Computed values

compound	symmetry	case	method	result	expt.
rhombohedral PdIr	R-3m	-1.2% biaxial strain in the (0001) plane	PBEsol	lattice parameter a 2.692 angstrom; lattice constant c 26.85 angstrom; density ρ 17.66 g/cc; mean nearest-neighbour distance 2.675 angstrom; distance from palladium to the closest atom in its first coordination shell 2.692 angstrom; longest Pd–neighbour distance in the first coordination sphere 2.769 angstrom	-
trigonal HgZnS<sub>2</sub>	P3m1	-	PBEsol	lattice parameter a 3.948 angstrom; lattice constant c 6.579 angstrom; density ρ 6.172 g/cc; mean nearest-neighbour distance 2.378 angstrom; distance from zinc to the closest atom in its first coordination shell 2.311 angstrom; longest Zn–neighbour distance in the first coordination sphere 2.382 angstrom	-
rutile vanadium dioxide	P4<sub>2</sub>/mnm	-	PBEsol	lattice parameter a 4.536 angstrom; lattice constant c 2.803 angstrom; density ρ 4.775 g/cc; mean nearest-neighbour distance 1.905 angstrom	a = 4.53, c = 2.869 Å (rutile, tetragonal high-temperature phase), density = 4.65 g/cm³ (tetragonal, theoretical density)
TiVO4	Pmn21	+0.5% biaxial strain in the (001) plane	PBEsol	lattice parameter a 2.889 angstrom; cell parameter along the b axis 9.216 angstrom; lattice constant c 4.540 angstrom; density ρ 4.474 g/cc; mean nearest-neighbour distance 1.902 angstrom; distance from titanium to the closest atom in its first coordination shell 1.919 angstrom	-